First-principles data

According to r2SCAN, the (12-1) surface of scandium tin oxide (Sc2Sn2O7) (P21/c, No. 14) (remark: may be polar) has a surface energy per unit area of 1.09 J/m².
At the r2SCAN level, intermetallic Y5Pt3 (10-10) (P63/mcm, No. 193) shows a surface energy per unit area of 1.18 J/m².
At the r2SCAN level, Mg2PSb3Si2 (101) (C2, No. 5) shows a surface energy per unit area of 0.63 J/m².
According to r2SCAN, the (010) surface of sodium copper oxide (Na3CuO2) (Ibam, No. 72) has a surface energy per unit area of 0.81 J/m².
According to r2SCAN, the (001) surface of zirconium vanadium carbide (Zr2V2C3) (C2/m, No. 12) has a surface energy per unit area of 2.38 J/m².
According to r2SCAN, O6SrTeTi (10-12) (P312, No. 149) has a surface energy per unit area of 0.97 J/m².
At the r2SCAN level, intermetallic LaMg3Ga2 (11-21) (P6/mmm, No. 191) shows a surface energy per unit area of 0.80 J/m².
At the r2SCAN level, the (110) surface of InAl3P4 (P-43m) shows a surface energy per unit area of 0.95 J/m².